Calculated properties

At the DFT-PBE level, the (11-20) surface of SiGe [P-3m1] (5.9 Å film, hydrogen-capped) shows a surface energy γ relative to the bulk crystal and gas-phase H2 of 0.225 J/m2.

At the DFT-r2SCAN level, the (10-10) surface of 2H-SiC [P63mc] (8.0 Å film, hydrogen-capped) (remark: doubtful: it includes the strain energy of another functional's geometry) shows a surface energy γ relative to the bulk crystal and gas-phase H2 of -0.002 J/m2.

According to SevenNet-l3i5 (machine-learned potential), the (001) surface plane of germanium-I (slab thickness 5.7 Å, H-passivated) has a surface energy γ relative to the bulk crystal and gas-phase H2 of 0.715 J/m2.